Computed values

A random alloy of Ba3VPO8 (space group R-3m) was studied in r²SCAN, where its average V–O nearest-neighbor distance equals 1.71 Å and its average P–O nearest-neighbor distance equals 1.55 Å. The (001) facet of YMoN₃ (yttrium molybdenum nitride) (space group C2/c, No. 15) (outermost layer N, subsurface 2 N, from the bulk band edges) was studied in r²SCAN, where its electron affinity (EA) equals 4.52 eV. The (221̄) facet of Fe₃(PO₄)₂·8H₂O (space group C2/m, No. 12) (outermost layer 2 H (out of FePOH₂), subsurface H, O₂H (out of O₃H₂), O (out of OH), H (out of OH), OH (out of O₃H₂), FePO (out of FePOH₂) and OH₂, from the bulk band edges) was studied in r2SCAN+U+rVV10, where its valence band maximum below the vacuum level equals 4.63 eV. The random-alloy phase of SrHf₀.₇₅Ru₀.₂₅O₃ (space group I4/mcm, No. 140) was studied in HSE (remark: The cell didn't keep the structure that is given, since the atoms of one kind of site moved 0.27 Å together, so its values are those of a distorted form), where its calculated band-gap energy equals 1.34 eV.